DFT results

- Cu substituting for Al at the metastable form of the Σ5 (310)[001] symmetric tilt grain boundary in θ-CuAl2, substituting for Al 1.2 Å from the boundary plane, one antisite atom per 0.91 nm²: r²SCAN (remark: not checked against measurements) segregation energy from a substitutional site in bulk CuAl2 (negative if bound) -0.49 eV
- a free-standing (-111) film of 5 cation layers cut from monoclinic (P21/c) Hf0.5Zr0.5O2, Hf and Zr in alternate planes, at -3% biaxial strain, bare: one-shot HSE06 on r2SCAN+rVV10 orbitals and geometries (remark: not checked against measurements) surface energy (mean of both faces, relative to the equally strained crystal) 0.96 J/m2, energy relative to the bulk monoclinic (P21/c) phase without strain 343.7 meV per cation, energy of the equally strained crystal that it was cut from relative to the bulk monoclinic (P21/c) phase without strain 96.2 meV per cation
- low-density amorphous InGaZnO4 (5.24 g/cm³), O atom (neighbours Ga at 1.88 Å (which has 4 O), In at 1.99 Å (4 O), Zn at 2.01 Å (4 O)), defect-free quenched configuration #3, spectral broadening 1 eV, measured ZnO peak used as the energy calibration standard: r2SCAN with a full core hole (remark: such values missed their lab check; a learned potential made the glass) onset of the O K-edge absorption (where the cross-section reaches 0.25 Mb) 530.71 eV, centroid of the O K-edge absorption (over 528 to 548 eV) 538.73 eV, peak energy of the O K-edge absorption (1st of 3 peaks) 531.1 eV, peak energy of the O K-edge absorption (2nd of 3 peaks) 535.6 eV, peak energy of the O K-edge absorption (3rd of 3 peaks) 543.5 eV
- ZB GaAs, V(Ga) center, M_tot = 1 μ_B at q = -2, M_tot = 0 μ_B at q = -3: HISS mass-weighted displacement ΔQ between the charge states (-2/-3) 3.84 amu^½ Å, largest displacement of an atom between the charge states (-2/-3) 0.31 Å
- O interstitial in amorphous Ga2O3, site whose q = 0 relaxed structure is a peroxide, Ga–O distances 1.92 and 2.08 Å to one O and 1.89 and 2.10 Å to its partner, n-type limit with EF at the CBM, ½O2 reservoir: r²SCAN (remark: a learned potential made the glass; not checked against measurements, and a related check on crystals missed; one site in one model) formation energy (charge 0) 1.18 eV
- NiSi in Pnma, (101) surface, outer planes as cut: Si/Si/Ni2/Ni at depths of 0.0/0.6/0.8/2.2 Å, axes: 5.2 × 3.4 × 5.6 Å: r2SCAN+rVV10//rev-vdW-DF2 (remark: not checked against measurements) surface energy 2.27 J/m2
- short-circuited TaC(111)/Al0.67Sc0.33N(0001)/TaC(111) capacitor with a wurtzite film and C-terminated electrodes, 8 cation layers thick, ordered alloy with minority cations in zigzag chains, rock-salt TaC strained to match the film, abrupt interfaces, single domain: PBEsol on r2SCAN+rVV10 geometries (remark: the same calculation in r2SCAN+rVV10 missed its lab check; includes any change in the interface's bonding) change in the electron barrier on polarization switching (pointing away from the electrode minus toward it) -0.37 eV
- pristine Ru(0001), Cl atom (bonded to Hf) of intact adsorbed HfCl4, coverage 0.99 × 10¹⁴ cm⁻²: RPBE ΔSCF on r2SCAN+rVV10 geometries (remark: its lab check passed, but had no case like this) core-level Cl 2p3/2 binding energy (from the Fermi level, calibrated to one measured line) 198.31 eV
- pristine (100) surface of TiN, reaction CF3C2H4SH → C3H4F3S* + H* (by S-H scission, on the surface's metal atoms), lateral cell area: 1.16 nm²: r2SCAN+rVV10 (remark: this method missed its lab check on barriers; a structure isn't fully relaxed) activation barrier (from the adsorbed state) 0.56 eV, transition-state energy (relative to the separated reactants) -0.43 eV
- water molecule taken up intact or as two OH groups by an amorphous oxide of indium, gallium and zinc in the atomic ratio 10:1:1, charge 0, as two hydroxyls, with O bonded to Zn at 2.11 Å, In at 2.16 Å, In at 2.26 Å, and O bonded to Zn at 2.10 Å, In at 2.14 Å, In at 2.39 Å: r²SCAN (remark: a learned potential made the glass) highest harmonic wavenumber of the defect's atoms, with the host held 3609 cm-1, mean Bader charge of that O -1.28 e
- amorphous mixed oxide of indium, gallium and zinc in the atomic proportions 1:3:6, Zn atom (bonded to 4 O; 3.54 Å from the defect) at an O vacancy (charge 0; the missing O was bonded to 1 Ga and 3 Zn; nearest metals Zn at 1.5 Å, Zn at 1.6 Å, Zn at 1.9 Å, Ga at 2.6 Å and Zn at 3.1 Å): r²SCAN (remark: not checked against measurements; a learned potential made the glass; includes a lasting rearrangement of the glass; with the core hole its sign may differ) initial-state Zn 1s binding-energy shift (relative to its element's mean in the defect-free film) 0.03 eV, initial-state Zn 1s binding-energy shift (relative to the same atom without the defect) 0.48 eV
- non-polar orthorhombic (Pbcn) HfO2 with Ce on 6.25% of the cation sites, clamped to the polar phase's (001) plane at -1% biaxial strain, in its own lowest orientation, one quasi-random Hf30Ce2O64 cell: r2SCAN+rVV10 volume per cation site 36.77 Å³, mean in-plane stress (positive if tensile) 1.0 GPa
- gaseous SiHFBrI, name: bromofluoroiodosilane: ωB97M-V//ωB97X-D3(BJ) I 5p share of the orbital emptied by vertical ionization 86 %, Br 4p share of the orbital emptied by vertical ionization 11 %, root-mean-square radius of the orbital emptied by vertical ionization 1.9 Å
- amorphous In-Ga-Zn oxide (In:Ga:Zn = 1:3:2), In atom (bonded to 5 O and 1 H; to 6 O without the defect; 2.04 Å from the defect) at an O vacancy holding one H (charge +1; as H on metal; the missing O was bonded to 2 In and 1 Ga; nearest metals Ga at 1.8 Å, In at 2.1 Å, In at 2.2 Å, Ga at 3.1 Å and Ga at 3.2 Å): r²SCAN (remark: such values missed their lab check, which had only other elements; a learned potential made the glass; the sign means little, as η is near 1) quadrupole coupling C_Q of ¹¹⁵In 126 MHz, field-gradient asymmetry η 0.99
- perovskite-phase GdScO3, epitaxial (001) film at +3% misfit strain, monoclinic Cc: GGA-PBEsol (remark: not checked against measurements) strain energy relative to the stress-free cell 190.2 meV per formula unit, mean in-plane stress (positive if tensile) 4.4 GPa
- tetragonal (P42/nmc) HfO2 with Te on 6.25% of the cation sites, stress-free, one quasi-random Hf30Te2O64 cell: r2SCAN+rVV10 (remark: this method missed its lab check; the tetragonal cell is distorted, and is tetragonal only on average) mean static permittivity (at fixed strain) 35.4, lowest principal static permittivity (at fixed strain) 21.5, middle principal static permittivity (at fixed strain) 36.5, highest principal static permittivity (at fixed strain) 48.2
- Ruddlesden–Popper (RP) compound Ba3Ti2O7, (001) film at 0% biaxial strain, space group Fmm2, the ideal Ruddlesden-Popper cell's axes a ≤ b: PBEsol on r2SCAN+rVV10 geometries (remark: not checked against measurements) mean Born effective charge of O along a -2.96 e, mean Born effective charge of O along b -2.96 e, mean Born effective charge of O along c -2.81 e
- otherwise H-passivated Si(110) surface, reaction Si2H6(g) → SiH3* + SiH3* (dissociative adsorption; SiH3 goes to the Ge atom and SiH3 to the Si atom) at two bonded surface atoms (bare Si and bare Ge), 1.25 nm² slab cell: HSE06-D3(BJ)//r2SCAN+rVV10 with a ωB97M-V cluster correction (remark: r2SCAN+rVV10 missed its lab check on barriers) activation barrier (from the adsorbed state) 0.70 eV, transition-state energy (relative to the separated reactants) 0.16 eV, reverse barrier 2.59 eV, overall barrier (largest rise from any state to a later one) 0.70 eV
- polar orthorhombic (Pca21) ZrO2 with Mg on 6.25% of the cation sites and compensating vacancies on 3.12% of the O sites, stress-free, one quasi-random Zr30Mg2O62 cell, single domain, axis 1 the long one and 3 along the polarization as counted from fluorite: GGA-PBEsol (remark: not checked against measurements) elastic constant C11 315 GPa, elastic constant C22 361 GPa, elastic constant C33 365 GPa, elastic constant C23 126 GPa, elastic constant C13 99 GPa, elastic constant C12 132 GPa
- O_i defect in amorphous In-Ga-Zn oxide, cation ratio In:Ga:Zn = 2:1:1, defect charge -1, three O–In bonds of 2.25, 2.26 and 2.36 Å: r²SCAN (remark: a learned potential made the glass; a lower form of another sort isn't counted) Bader charge of that O -0.94 e
- the transition state in the aqueous cleavage of the Si-O bond of Si(CH3)3-OSiH3 (a cluster model of a low-k organosilicate) by water (helped by H2PO4⁻), 3 further explicit waters, etchant at 1 mol/L, direct path with no adduct; at this point: Si-O forms, Si-O breaks and 4 H transfers: ωB97M-V/SMD//B3LYP-D4 Si-O Wiberg bond order (bond to the leaving group) 0.23, intrinsic atomic orbital charge on the central Si 1.50 e, intrinsic atomic orbital charge on the leaving O -0.90 e, Si-O Wiberg bond order (forming bond) 0.43
- gaseous HfF4(PH3), name: tetrafluoro(phosphine)hafnium: binary-encounter-Bethe (BEB) theory on Hartree-Fock orbitals with an ωB97M-V threshold (remark: not checked against measurements; Hartree-Fock's electronic state may differ from DFT's) peak total electron-impact ionization cross section 10.7 Å², electron energy at the peak of the ionization cross section 101 eV
- Si(001) 2×1 surface without co-adsorbates, reaction AlCl2* → AlCl* + Cl* (decomposition of an adsorbed fragment; the group's Cl moves to a surface Si atom that is two bonds from its site, and its Al atom bonds to a surface Si atom that is three or more bonds from its site) at the two atoms of one dimer (Si-AlCl2 and Si-Cl), 2.36 nm² slab cell: rev-vdW-DF2//r2SCAN+rVV10 (remark: r2SCAN+rVV10 missed its lab check on barriers; the saddle may be that of another motion; the surface rearranged as it relaxed) activation barrier (from an intermediate) 0.33 eV, reverse barrier (from an intermediate) 0.34 eV, overall barrier (largest rise from any state to a later one) 0.33 eV
- tetragonal Ge1 In4 La3 in I4/mcm, structure optimized with r2SCAN: HSE product ρλ of resistivity and mean free path (constant mean free path, along a) 28.2 ×10⁻¹⁶ Ω m², product ρλ of resistivity and mean free path (constant mean free path, along c) 34.0 ×10⁻¹⁶ Ω m², product ρλ of resistivity and mean free path (constant mean free path, from the conductivity's mean over directions) 29.9 ×10⁻¹⁶ Ω m²